DFT results

In the lab, Zr2Si (I4/mcm) shows a formation enthalpy of -210 kJ/mol, or -0.724 eV/atom (298 K). Within LAK, Zr2Si (space group P-62m) (remark: doubtful: it includes the strain energy of another functional's geometry) is found to have an energy of formation of -0.73 eV per atom.
Within HSE06, Cd₂Ga₃AlIn₂ (space group C2/m, No. 12) is found to have an energy of formation of 0.08 eV per atom.